DFT results

When trigonal CoFe2Mn [P3m1] is calculated with GGA-PBEsol, the bulk modulus K is 314 GPa.

We ran GGA-PBEsol on orthorhombic Al4NiPt2Co [Amm2] (biaxially strained by +1.5% in the ordered crystal's own (001) plane) and found that its a is 4.331 Å, its unit cell dimension b is 5.698 Å and its c-axis lattice parameter is 8.551 Å.